Computed values

(101)-oriented alpha-cristobalite SiO2 with 4.9 Q3 Si-OH surface sites per nm², band of the O-H stretch of weakly hydrogen-bonded OH bonded to Hf and Si (one mode per cell) at the reacting site after the step Hf-O-H* + TiCl4 → Hf-O-TiCl3* + HCl (earlier: HfCl4 binds at O-H and loses Cl as HCl, then H2O replaces the grafted group's Cl with OH, releasing HCl (three times)), lateral cell size 1.6 nm²
functional: DFT (PBEsol)
remark: not checked against measurements; the product may have lower forms; rough, from few k-points
sum of the two in-plane components of the infrared intensity per cell: 440 km/mol